{"formula": "B at the Σ5 symmetric tilt grain boundary with [001] tilt axis and (210) GB plane in bcc Mo", "case": "0.89 nm² per solute atom", "xc": "PBEsol", "remark": "only its sign in r2SCAN was checked against measurements", "Rice-Wang change in the work of separation per solute atom (negative if embrittling) (solute left where the cleavage finds it) [eV]": 0.37}
{"formula": "O at the Σ9 (221)[1-10] symmetric tilt grain boundary in fcc Cu", "case": "one solute atom per 0.77 nm²", "xc": "RPBE", "remark": "only its sign in r2SCAN was checked against measurements", "Rice-Wang change in the work of separation per solute atom (negative if embrittling) (solute at its most stable site on either fracture surface) [eV]": -1.31}
{"formula": "S at the Σ5 (310)[001] symmetric tilt grain boundary in fcc Rh", "case": "one solute atom per 0.91 nm²", "xc": "r2SCAN", "remark": "only its sign was checked against measurements", "Rice-Wang change in the work of separation per solute atom (negative if embrittling) (solute at its most stable site on either fracture surface) [eV]": -2.19, "change in the work of separation per area (solute at its most stable site on either fracture surface) [J/m²]": -0.38}
{"formula": "zinc at the Σ7 (21-30)[0001] symmetric tilt grain boundary in hcp ruthenium", "case": "0.61 nm² per solute atom", "xc": "PBEsol", "remark": "only its sign in r2SCAN was checked against measurements; the host has moments that may be an artifact", "Rice-Wang change in the work of separation per solute atom (negative if embrittling) (solute at its most stable site on either fracture surface) [eV]": -1.20}
{"formula": "Co substituting for Al at the Σ5 (310)[001] symmetric tilt grain boundary in CsCl-type NiAl", "case": "one solute atom per 0.78 nm²", "xc": "RPBE", "remark": "not checked against measurements", "Rice-Wang change in the work of separation per solute atom (negative if embrittling) (solute at its most stable site on either fracture surface) [eV]": 0.31}
{"formula": "W replacing Si at the (011) twin boundary in NiSi with the MnP structure", "case": "0.66 nm² per solute atom", "xc": "r2SCAN", "remark": "not checked against measurements", "Rice-Wang change in the work of separation per solute atom (negative if embrittling) (solute at its most stable site on either fracture surface) [eV]": -0.55, "change in the work of separation per area (solute at its most stable site on either fracture surface) [J/m²]": -0.13, "free-surface segregation energy from a substitutional site in bulk NiSi (negative if bound) (solute at its most stable site on either fracture surface) [eV]": -0.60}